formula; system; theory; remark; out-of-plane IR intensity per cell [km/mol]
hydroxylated (101) face of α-cristobalite SiO₂ with 4.9 OH nm⁻² present as single silanols; band of the bend of OH bonded to Hf (2 modes per cell) at the reacting site before the step Hf-O-H* + Ti(OMe)4 → Hf-O-Ti(OMe)3* + MeOH (earlier: HfCl4 binds at O-H and loses Cl as HCl, then H2O replaces the grafted group's Cl with OH, releasing HCl (three times)), 1.6 nm² surface cell; r²SCAN+rVV10; "not checked against measurements; less sure, as it couples to atoms that were held"; 7.5